hexagonal Ca₂MgZn₃ (space group No. 194) by DFT (r2SCAN) => CIE L* 90, a* coordinate in CIELAB color space 1, CIELAB b* (+ yellow, − blue) 3, CIELAB chroma 4
Li4ZrTiO6 (space group C2) by hybrid DFT (HSE06) => calculated direct band gap 5.12 eV, calculated energy gap including spin-orbit interaction 5.05 eV
NbS3-I (space group P-1) by r2SCAN+rVV10 => electron effective mass perpendicular to the bc plane 0.31 m₀, electron effective mass me* along the b direction 0.70 m₀, me* along c 3.8 m₀
orthorhombic CrAl₃ (space group No. 59) by DFT (r2SCAN) => nearest-neighbour Al–Al distance 2.67 angstrom, nearest-neighbour bond length d(Cr–Al) 2.69 angstrom
rhombohedral MgPd₄Ga₃ (space group No. 146) by DFT (r2SCAN) => incompressibility 138 GPa
cubic TaMn₄Zn (space group No. 216) by DFT (r2SCAN) => site-averaged Mn spin moment (incl. induced contributions) 2.12 Bohr magnetons
orthorhombic Pd₂Au₃ (space group No. 63) by DFT (r2SCAN) => mean net atomic charge of Pd from Bader analysis 0.09 e, mean net atomic charge of Au from Bader analysis -0.06 e
tetragonal manganese dioxide (space group No. 84) by r2SCAN+U => nearest-neighbour bond length d(Mn–O) 1.88 angstrom
rhombohedral K₃Ag₃ZnF₈ (space group No. 166) by r2SCAN shifted to the HSE06 gap => ordinary refractive index at 589 nm 1.54, refractive index nc at 589 nm 1.53
Rb2NaBiF6 (space group Fm-3m) by DFT (r2SCAN) => shear modulus μ 19.3 GPa, Young's modulus of elasticity 49.8 GPa, Poisson's ratio 0.29, theoretical density 4.74 g cm⁻³, K 39.1 GPa, universal anisotropy 0.72
triclinic CuV₂Te₂O₁₀ (space group No. 2) by DFT (r2SCAN) => spacing between the uppermost valence band and the next one of like spin 0.18 eV
orthorhombic Ba₂TeSe (space group No. 59) by r2SCAN+rVV10 shifted to the HSE06 gap => calculated absorption onset relative to the band gap 0.31 eV, photon energy hν at the 10 per micron onset of direct absorption 2.98 eV, direct optical absorption coefficient α at λ = 589 nm 0.00 per μm, ideal solar cell efficiency for a 0.5 μm thick absorber with direct absorption only 7.6 %
C12H18Co3N4O18 (space group P-1) by r2SCAN+U+rVV10 => hull distance 107 meV/atom, theoretical density 2.32 g cm⁻³
monoclinic Tl₃Mn₂Br₈ (space group No. 12) by r2SCAN+U+rVV10 => N_6s(EF) of Tl in states/(eV·Tl atom) 0.20, N_6p(EF) of Tl in states/(eV·Tl atom) 0.021, N_3d(EF) of Mn in states/(eV·Mn atom) 0.33, N_4p(EF) of Br in states/(eV·Br atom) 0.39
tetragonal Cs₂SiH₅F (space group No. 107) by DFT (r2SCAN) => electric field gradient Vzz at F 8.96 ×10²¹ V/m², asymmetry parameter of the electric field gradient at F 0.00
tetragonal Ca₂Pt₄GeSi₃ (space group No. 115) by DFT (r2SCAN) => ratio of absorption cross-section to particle volume for a small sphere suspended in water at wavelengths of 400 to 700 nm 29 μm²/μm³, ratio of absorption cross-section to particle volume for a small sphere suspended in water at wavelengths of 700 to 1350 nm 4.5 μm²/μm³
RaSn2Cl6 (space group C2/m) by r2SCAN+rVV10 => formation energy from the elements -1.8 eV/atom
tetragonal CoNiPd₆ (space group No. 123) by DFT (r2SCAN) => reflectivity for light of wavelength 450 nm 64 %, reflectivity for light of wavelength 550 nm 68 %, reflectivity for light of wavelength 633 nm 71 %, reflectivity for light of wavelength 650 nm 72 %
trigonal K₃AgCr₂O₈ (space group No. 164) by DFT (r2SCAN) => in-plane (ab) electron effective mass 5.5 m₀, me* along c 45 m₀
rhombohedral calcium zirconium oxide (space group No. 161) by DFT (r2SCAN) => energy separation between the two highest valence bands 0.00 eV
tetragonal Sc₂RuPdC (space group No. 123) by DFT (r2SCAN) => carbon 2p occupation number per atom 3.3, occupied C 2p band center relative to the Fermi level -3.89 eV
trigonal MgHg₄S₅ (space group No. 156) by r2SCAN+rVV10 => mean net atomic charge of Mg from Bader analysis 1.68 e, mean net atomic charge of Hg from Bader analysis 0.59 e, mean net atomic charge of S from Bader analysis -0.81 e
orthorhombic lutetium manganite (space group No. 62) by r2SCAN+U => magnetic polarization J 0.85 T
orthorhombic Sr₂CaGa₄ (space group No. 71) by DFT (r2SCAN) => ratio of absorption cross-section to particle volume for a small sphere suspended in water at wavelengths of 400 to 700 nm 19 μm²/μm³, ratio of absorption cross-section to particle volume for a small sphere suspended in water at wavelengths of 700 to 1350 nm 6.5 μm²/μm³